compound  case  theory  remark  greatest depth of the Cl (below the host's highest atom, negative above it) [Å]  closest approach of the projectile to any H atom [Å]  closest approach of the projectile to any N atom [Å]  closest approach of the projectile to any Si atom [Å]  greatest recoil energy of any of the slab's Si atoms [eV]  greatest recoil energy of any of the slab's N atoms [eV]
structurally rearranged amorphous Si3N4 surface bearing NH2 and NH groups  one impact of a neutral 5 eV Cl atom, perpendicular impact, aimed 1.12 Å laterally from a N atom lying 4.2 Å beneath the top and 0.41 Å from a Si atom 5.2 Å beneath the top, 0 K slab  r2SCAN molecular dynamics  one trajectory, not a mean; a learned potential made the glass  3.35  1.93  2.12  2.13  0.10  0.32